Simulation summary

According to HSE06 hybrid DFT, CuPt2Ru5Zn2 in C2 (remark: doubtful: the cell and its end members may not have kept one structure) has an enthalpy of mixing ΔH_mix from the C2/c end members Cu3PtZn and Ru3PtZn of 111.8 meV atom⁻¹.